Computed values

At the r²SCAN level, FeSn [C2/m] (spins alternating (010) planes) (remark: doubtful: it includes the strain energy of another functional's geometry) shows an energy relative to the ferromagnetic start of 30.07 meV per Fe atom.

At the MS-B86bl level, cubic FeZn₆ [Fm3̄m] (opposite spins on successive (111) layers) (remark: doubtful: it includes the strain energy of another functional's geometry) shows an energy relative to the ferromagnetic start of 43.09 meV per Fe atom.

According to LDA, orthorhombic FePdB₂ [Imma] (non-spin-polarized) (remark: doubtful: it includes the strain energy of another functional's geometry) has an energy relative to the ferromagnetic start of 9.65 meV per Fe atom.

At the WC level, tetragonal ZrTa₂Fe₃ [P4/mmm] (non-spin-polarized) (remark: doubtful: it includes the strain energy of another functional's geometry) shows an energy relative to the ferromagnetic start of 44.56 meV per Fe atom.

According to HSE, Fe6AlGe [P-6m2] (spins alternating (0001) planes) (remark: doubtful: it includes the strain energy of another functional's geometry) has an energy relative to the ferromagnetic start of 348.0 meV per Fe atom.

At the HSE level, tetragonal Sc₂FeZn₄Ge₂ [I4/mmm] (opposite spins on successive (110) layers) (remark: doubtful: it includes the strain energy of another functional's geometry) shows an energy relative to the ferromagnetic start of 125.9 meV per Fe atom.

At the GGA-PBEsol level, tetragonal La₂Fe₂O₃S₂ [I4/mmm] (non-spin-polarized) (remark: doubtful) shows an energy relative to the ferromagnetic start of 361.5 meV per Fe atom.

According to LDA, orthorhombic Zr₂Fe₈SiGe₃ [Amm2] (non-spin-polarized) (remark: doubtful: it includes the strain energy of another functional's geometry) has an energy relative to the ferromagnetic start of -182.1 meV per Fe atom.

According to GGA-PBEsol, tetragonal Ta₃Nb₄Fe [P4/mmm] (opposite spins on successive (001) layers) (remark: doubtful: differences from other cells or methods may come from unequal k-meshes, smearings or other settings) has an energy relative to the ferromagnetic start of -3.63 meV per Fe atom.

According to optB88-vdW, hexagonal LaFe₂Ga [P6₃/mmc] (non-spin-polarized) (remark: doubtful: it includes the strain energy of another functional's geometry) has an energy relative to the ferromagnetic start of 96.38 meV per Fe atom.

According to HSE06+D3(BJ), monoclinic FeTaTe₃ [P2₁/m] (opposite spins on successive (010) layers) (remark: doubtful: it includes the strain energy of another functional's geometry) has an energy relative to the ferromagnetic start of -98.80 meV per Fe atom.

At the HSE level, Hf4FeZn3 [P4/mmm] (spins alternating (001) planes) (remark: doubtful: it includes the strain energy of another functional's geometry) shows an energy relative to the ferromagnetic start of 1.24 meV per Fe atom.

At the TM level, tetragonal Fe₅Pt₄ [I4/mmm] (non-spin-polarized) (remark: doubtful: it includes the strain energy of another functional's geometry) shows an energy relative to the ferromagnetic start of 454.1 meV per Fe atom.

According to r²SCAN, hexagonal ScFeSb [P6₃mc] (opposite spins on successive (0001) layers) (remark: doubtful: it includes the strain energy of another functional's geometry) has an energy relative to the ferromagnetic start of 268.4 meV per Fe atom.

At the LDA level, hexagonal FeAl₅ [P6̄2m] (opposite spins on successive (101̄0) layers) (remark: doubtful: it includes the strain energy of another functional's geometry) shows an energy relative to the ferromagnetic start of -0.57 meV per Fe atom.

At the r²SCAN level, tetragonal LaTa₂Fe₃ [P4/mmm] (non-spin-polarized) (remark: doubtful: it includes the strain energy of another functional's geometry) shows an energy relative to the ferromagnetic start of 40.99 meV per Fe atom.

At the mBEEF level, monoclinic Fe₃Au₈ [C2/m] (non-spin-polarized) (remark: doubtful: it includes the strain energy of another functional's geometry) shows an energy relative to the ferromagnetic start of 1729 meV per Fe atom.

According to SOGGA, tetragonal Fe₈Pt [I4/mmm] (non-spin-polarized) (remark: doubtful: it includes the strain energy of another functional's geometry) has an energy relative to the ferromagnetic start of 56.92 meV per Fe atom.

According to GGA-PBEsol, hexagonal La₃FeGaS₇ [P6₃] (non-spin-polarized) has an energy relative to the ferromagnetic start of -0.05 meV per Fe atom.

According to RPA@PBEsol, L12 FePd₃ [Pm3̄m] (non-spin-polarized) (remark: doubtful: it includes the strain energy of another functional's geometry) has an energy relative to the ferromagnetic start of 1584 meV per Fe atom.

At the rSCAN level, trigonal BaFePtO₆ [P3̄1c] (non-spin-polarized) (remark: doubtful: it includes the strain energy of another functional's geometry) shows an energy relative to the ferromagnetic start of 879.6 meV per Fe atom.

At the HSE level, CdFeC2O6 [R-3] (spins alternating (0001) planes) (remark: doubtful: it includes the strain energy of another functional's geometry) shows an energy relative to the ferromagnetic start of -1.49 meV per Fe atom.

According to r²SCAN, Fe2Pd6Au [Fmmm] (spins alternating (010) planes) (remark: doubtful: it includes the strain energy of another functional's geometry) has an energy relative to the ferromagnetic start of 39.20 meV per Fe atom.

According to HSE, Sr2FeAsO6 [I4/m] (spins alternating (101) planes) (remark: doubtful: it includes the strain energy of another functional's geometry) has an energy relative to the ferromagnetic start of -17.48 meV per Fe atom.

According to SOGGA, MgFeCl6 [R-3] (no spin) (remark: doubtful: it includes the strain energy of another functional's geometry) has an energy relative to the ferromagnetic start of 369.4 meV per Fe atom.

According to HSE, tetragonal Fe₂ZnAl [I4/mmm] (opposite spins on successive (110) layers) (remark: doubtful: it includes the strain energy of another functional's geometry) has an energy relative to the ferromagnetic start of 222.5 meV per Fe atom.

At the HSE level, tetragonal Fe₄PdPtB₄ [P4/m] (non-spin-polarized) (remark: doubtful: it includes the strain energy of another functional's geometry) shows an energy relative to the ferromagnetic start of 1469 meV per Fe atom.

At the RPA@PBEsol level, Fe3Al [I4/mmm] (no spin) (remark: doubtful: it includes the strain energy of another functional's geometry) shows an energy relative to the ferromagnetic start of 338.0 meV per Fe atom.

At the HSE12 level, tetragonal Fe₂Pt₅Zn [I4/mmm] (opposite spins on successive (001) layers) (remark: doubtful: it includes the strain energy of another functional's geometry) shows an energy relative to the ferromagnetic start of 10.30 meV per Fe atom.

According to r²SCAN, trigonal Fe₂Sn [P3̄m1] (opposite spins on successive (112̄0) layers) (remark: doubtful: it includes the strain energy of another functional's geometry) has an energy relative to the ferromagnetic start of 140.6 meV per Fe atom.

At the GGA-PBEsol level, monoclinic CaFeSi₂O₆ [C2/c] (opposite spins on successive (001) layers) (remark: doubtful: the cells may be in different spin or electronic states, so their differences needn't come from the stated change) shows an energy relative to the ferromagnetic start of 211.1 meV per Fe atom.

At the HSE03 level, Fe8Au [Immm] (spins alternating (001) planes) (remark: doubtful: it includes the strain energy of another functional's geometry) shows an energy relative to the ferromagnetic start of 679.8 meV per Fe atom.